{"formula": "bixbyite In2O3", "sg": "Ia-3, No. 206", "case": "Co(In), charge +1, spin 1/2, on the In site with 6 O at a mean 2.18 Å, about S6 symmetry, nucleus: In with 6 O at 2.12 to 2.27 Å, 3.3 Å from the atom with the most spin, mean of 6 alike", "xc": "DFT-HSE06", "indium-115 quadrupole coupling constant eQV_zz/h [MHz]": 156, "EFG asymmetry parameter η": 0.79, "integrated spin magnetization in the atom's Voronoi volume [electrons]": 0.002, "local s-channel spin population (PAW-sphere projection) [electrons]": 0.001, "local p-channel spin population (PAW-sphere projection) [electrons]": 0.001}
{"formula": "monoclinic InGaZnO4", "sg": "P2/m, No. 10", "case": "(V(In) + V(O)) complex, Ga and Zn ordered in rows, charge 0, spin 1/2, on the In site with 6 O at a mean 2.19 Å and the O site with 3 In and 1 Zn at a mean 2.12 Å, about Cs symmetry, nucleus: In with 6 O at 2.09 to 2.26 Å, 2.22 Å from the atom with the most spin, mean of 2 alike", "xc": "r2SCAN on HSE06 geometries", "indium-115 quadrupole coupling constant eQV_zz/h [MHz]": 141, "integrated spin magnetization in the atom's Voronoi volume [electrons]": -0.006}